According to r2SCAN+rVV10, Ca-Zr co-doped wurtzite AlN with 8.33% Ca and 8.33% Zr on the cation sites ((0001) film at +1% biaxial strain, one quasi-random Al40Ca4Zr4N48 cell) (remark: not checked against measurements) has a unit-cell parameter a of 3.239 Å and a lattice parameter c of 5.006 Å.

According to RPBE-D3//r2SCAN+rVV10, Si2Cl6 on the bare In2O3(111) surface, bixbyite structure (coverage 0.56 per nm², reacted: split into SiOCl3 (with O from the surface, unbound), Cl (on In) and SiCl2 (on O), 1 Si-Si and 1 Si-Cl bonds opened) (remark: not checked against measurements; electrons probably enter the slab's conduction band, so it's sensitive to the cell and method; other products may be lower) has a reactive adsorption energy E_ads vs. gas-phase adsorbate (more negative = stronger binding) of -4.40 eV.

According to r2SCAN+rVV10, the reaction La-O + NH3 → La-NH2 + H-O of one molecule with one La-O bond in amorphous LaAlO3 (at one 2.59 Å bond picked as typical, with the attacked La bonded to 7 O, and the leaving O to 1 Al and 3 La at angles of 92°, 99° and 102° to the bond) (remark: a learned potential made the glass; other bonds change too; a higher saddle may lie on the way) has a zero-point energy correction to the transition-state energy relative to the free gas and the empty glass of 0.02 eV.

At the r2SCAN level, Mg-Ta co-doped wurtzite AlN with 25% Mg and 12.5% Ta on the cation sites ((0001) film at -1% biaxial strain, one quasi-random Al30Mg12Ta6N48 cell, uniform polarization reversal through the layered hexagonal structure) (remark: the same calculation in r2SCAN+rVV10 missed its lab check; real films switch at far lower fields) shows an intrinsic E_c from the steepest slope of the path (forward) of 28.1 MV/cm and an intrinsic E_c from the steepest slope of the path (backward) of 26.5 MV/cm.

At the LAK on r2SCAN geometries level, an O atom (bonded to 1 Ga and 2 Zn; 2.95 Å from the defect) at interstitial H (charge -1; as H on metal; nearest metals Zn at 1.6 Å, Zn at 1.7 Å, Zn at 2.9 Å, Zn at 3.1 Å and In at 3.3 Å) in low-density a-InGaZnO4 model with ρ = 5.53 g·cm⁻³ (remark: such values missed their lab check; a learned potential made the glass; usually not the lowest form at this charge) shows a ¹⁷O C_Q of 5.45 MHz.

According to r2SCAN on HSE06 geometries, O at the P position (O_{P}) in indium(III) phosphide (charge 0, spin 1/2, about Td symmetry, nucleus: In with 1 O at 2.31 Å and 3 P at 2.58 to 2.59 Å, 2.31 Å from the atom with the most spin, mean of 4 alike) (remark: the isotropic part lacks core polarization; in a test radical the isotropic part was over 25% off the all-electron value) has an isotropic part of the ¹¹⁵In hyperfine interaction of 868 MHz and an anisotropic ¹¹⁵In hyperfine interaction constant b (A∥ = a + 2b) of 24.3 MHz.

According to r2SCAN ΔSCF on r2SCAN+rVV10 geometries, a clean RuO2(110) slab (remark: its calibration, in a metal, may not carry over) has an E_B(Ru 3d5/2) in the bulk (interior line, E_F = 0, calibrated to one experimental peak) of 280.87 eV.

According to transition-state theory on optB88-vdW//r2SCAN+rVV10, the reaction Ru(EtCp)2 → C14H17Ru* + H* (by C-H scission, on the surface's metal atoms; Ru(EtCp)2 = bis(ethylcyclopentadienyl)ruthenium) at a full inhibitor layer of hexamethyldisilazane (bound by SiMe3(NHSiMe3) → Si2C6H18N* + ½ H2; 1.7 per nm²) on TiN (100), bare (1.78 nm² cell, gas at 10 Pa) (remark: not checked against measurements; its electronic state is in doubt; with estimated vibrations) has an Arrhenius activation energy E_a with the adsorbed state as initial state, T = 250 °C of 2.29 eV, a log10 of the forward rate constant from the adsorbed state (s⁻¹) at 250 °C of -8.6, a base-10 logarithm of the reverse rate coefficient in s⁻¹ at 250 °C of 7.4 and a log10 of the reactive sticking coefficient at 250 °C of -15.9.